* Mo3Ti5C2N2 (C2), neutral missing Ti atom (site 1 of 4), simulation box of 36 atoms: BEEF-vdW DOS near EF (about ±0.4 eV) 0.567 states/eV per atom
* BiY3C6N12 (R3): MACE-MPA-0 (machine-learned potential) B0 84 GPa
* SrRh2Sn2 (I4/mmm), (101) surface, 8.2 Å film: PET-OMat-S (machine-learned potential) surface formation energy 0.95 J/m^2
* SnSr2O4 (110) surface (Cmce), 10.4 Å thin film: PBEsol conduction band minimum below the vacuum level 2.89 eV